{"compound": "Li6Mg7Ni12Ta2O27", "space_group": "P-3m1", "system": "temperature: 300, mass of: Ta, mass: 58.7", "method": "Boltzmann equation in r2SCAN+U, with Ta's mass set to 58.7", "remark": "without scattering by spins", "κ_ph along b (300 K, Peierls–Boltzmann equation, r²SCAN+U, mass substitution on one element) [W m⁻¹ K⁻¹]": 8.21, "phonon thermal conductivity in the c direction at 300 K from the BTE with r2SCAN+U force constants and an artificial mass for one element [W m⁻¹ K⁻¹]": 9.26}
{"compound": "Ni2VO4F", "space_group": "P21/c", "system": "temperature: 300, mass of: V, mass: 74.9", "method": "Boltzmann equation in r2SCAN+U, with V's mass set to 74.9", "remark": "without scattering by spins", "κ_ph along b (300 K, Peierls–Boltzmann equation, r²SCAN+U, mass substitution on one element) [W m⁻¹ K⁻¹]": 5.16, "phonon thermal conductivity in the c direction at 300 K from the BTE with r2SCAN+U force constants and an artificial mass for one element [W m⁻¹ K⁻¹]": 7.57}
{"compound": "Nb2V4O9", "space_group": "P-3c1", "system": "temperature: 300, grain: 50, mass of: Nb, mass: 181.0", "method": "Boltzmann equation in r2SCAN+U, with Nb's mass set to 181", "remark": "without scattering by spins", "κ_ph along b (300 K, Peierls–Boltzmann equation, r²SCAN+U, mass substitution on one element) [W m⁻¹ K⁻¹]": 7.95, "phonon thermal conductivity in the c direction at 300 K from the BTE with r2SCAN+U force constants and an artificial mass for one element [W m⁻¹ K⁻¹]": 7.78, "average lattice thermal conductivity for a grain size of 50 nm at 300 K (BTE, r2SCAN+U, atomic mass of one element changed) [W m⁻¹ K⁻¹]": 3.29}
{"compound": "tetragonal perovskite PbVO3", "system": "temperature: 300, mass of: Pb, mass: 40.0", "method": "Boltzmann equation in r2SCAN+U, with Pb's mass set to 40", "remark": "without scattering by spins", "κ_ph along b (300 K, Peierls–Boltzmann equation, r²SCAN+U, mass substitution on one element) [W m⁻¹ K⁻¹]": 16.81, "phonon thermal conductivity in the c direction at 300 K from the BTE with r2SCAN+U force constants and an artificial mass for one element [W m⁻¹ K⁻¹]": 8.37}
{"compound": "CrWO4", "space_group": "Cmmm", "system": "temperature: 300, mass of: Cr, mass: 184.0", "method": "Boltzmann equation in r2SCAN+U, with Cr's mass set to 184", "remark": "without scattering by spins", "κ_ph along b (300 K, Peierls–Boltzmann equation, r²SCAN+U, mass substitution on one element) [W m⁻¹ K⁻¹]": 32.42, "phonon thermal conductivity in the c direction at 300 K from the BTE with r2SCAN+U force constants and an artificial mass for one element [W m⁻¹ K⁻¹]": 60.88}
{"compound": "Ba6Ni5O15", "space_group": "R32", "system": "temperature: 300, mass of: Ba, mass: 87.6", "method": "Boltzmann equation in r2SCAN+U, with Ba's mass set to 87.6", "remark": "without scattering by spins", "κ_ph along b (300 K, Peierls–Boltzmann equation, r²SCAN+U, mass substitution on one element) [W m⁻¹ K⁻¹]": 2.09, "phonon thermal conductivity in the c direction at 300 K from the BTE with r2SCAN+U force constants and an artificial mass for one element [W m⁻¹ K⁻¹]": 2.96}
{"compound": "AgCu4Ta3O12", "space_group": "P-1", "system": "temperature: 300, mass of: Ag, mass: 209.0", "method": "Boltzmann equation in r2SCAN+U, with Ag's mass set to 209", "remark": "without scattering by spins", "κ_ph along b (300 K, Peierls–Boltzmann equation, r²SCAN+U, mass substitution on one element) [W m⁻¹ K⁻¹]": 3.42, "phonon thermal conductivity in the c direction at 300 K from the BTE with r2SCAN+U force constants and an artificial mass for one element [W m⁻¹ K⁻¹]": 2.79}